With RPBE, we obtain for Be on Rh's site in Rh [Fm-3m] (remark: the same calculation in PBEsol missed its lab check) a relaxation volume ΔV_rel of -4.0 Å³, a dE_f/dε for biaxial strain in the (111) plane, tension positive of 89 meV/% and a strain derivative of the defect formation energy under uniaxial tension along [100] of 24 meV/%.
With harmonic transition-state theory on RPBE//rev-vdW-DF2, we obtain for the elementary step cyclo[CH(CH₃)CH₂CH₂CH₂CH₂]* → cyclo[C(CH₃)CH₂CH₂CH₂CH₂]* + H* on the Ir(211) surface (remark: the reactant is unbound in this method, so this means little) a log10 of the forward rate constant in s⁻¹ at 200 °C of 5.0, a log10 of the forward rate constant in s⁻¹ at 300 °C of 6.2 and a log10 of the forward rate constant in s⁻¹ at 400 °C of 7.1.